At the r2SCAN+rVV10 level, Sc2SiSe in #63 shows a total magnetic moment per atom of 0.00 μB per atom. At the DFT-r2SCAN level, MoAlB MAB phase in #63 shows a density of 6.41 g/cm³, a formation energy with respect to competing phases of -44 meV per atom, an E_coh per atom of 5.61 eV atom⁻¹ and a density of states at the Fermi energy of 0.22 per eV per atom. When it is measured, the density is 6.373 g/cm³.